Computed values

TMS-functionalized α-cristobalite SiO$_2$(101) with 2.4 O-TMS and 2.4 OH per nm², F atom (bonded to Ta; accepting an H bond from O; one of 4 alike) of intact adsorbed TaF5, coverage 0.61 per nm² by PBEsol ΔSCF on r2SCAN+rVV10 geometries (remark: not checked against measurements; one of several forms of this termination) -> core-level F 1s binding-energy shift relative to F bonded to Ta in gaseous TaF$_5$, a mean over 5 such atoms -2.51 eV
pristine Cu$_2$O (111) facet, F atom (in C5HF6O2; bonded to C; one of 6 alike) of reacted hexafluoroacetylacetone (enol) (split into C5HF6O2 (on Cu) and H (on O)), coverage 0.81 per nm² by HSE06 ΔSCF on r2SCAN+rVV10 geometries (remark: not checked against measurements; another termination may be more stable; the surface is metastable, as it has a lower form; includes a rearrangement of the slab; other products may be lower; less sure, as electrons probably drifted into a level that the hole pulls down) -> core-level F 1s binding-energy shift relative to F bonded to C in gaseous Hhfac, a mean over 6 such atoms -1.28 eV
HfZrO$_4$ [Pc], substitutional Y on the Zr site complexed with substitutional F on the O site (YZr–FO), polar orthorhombic phase, Hf and Zr in alternate (001) planes, charge 0, on the O site with 2 Zr at 2.04 to 2.16 Å and 1 Hf at 2.13 Å, atom: F with 1 Hf at 2.17 Å, 1 Y at 2.20 Å, 1 Zr at 2.26 Å and 6 O at 2.41 to 2.79 Å, part of the defect by HSE06 ΔSCF on r2SCAN geometries (remark: such values missed their lab check, which had only other elements) -> F 1s XPS chemical shift vs. F on the O site (q = +1) -0.14 eV
pristine β-Si$_3$N$_4$(0001), F atom (bonded to C; F-C 1.31 Å) of intact adsorbed octafluorocyclobutane, coverage 0.67 per nm² by r2SCAN ΔSCF on r2SCAN+rVV10 geometries (remark: not checked against measurements; the surface is metastable, as it has a lower form; at best metastable, as a reacted form is lower) -> F 1s binding energy shift relative to F bonded to C in gas-phase C$_4$F$_8$ 0.00 eV, F 1s BE shift, initial-state part (reference: F bonded to C in gas-phase C$_4$F$_8$) 1.31 eV, core-hole screening part of the F 1s CLS relative to F bonded to C in an isolated C$_4$F$_8$ molecule -1.31 eV